Computed values

[DFT-r2SCAN] MoCo3 [Pm-3m] (remark: doubtful): VRH shear modulus G = 139.0 GPa, Young's modulus E in the Hill approximation = 355.8 GPa, single-crystal elastic constant C11 = 386.4 GPa, single-crystal elastic constant C12 = 210.8 GPa, single-crystal elastic constant C44 = 189.2 GPa, Poisson's ratio (Hill) = 0.280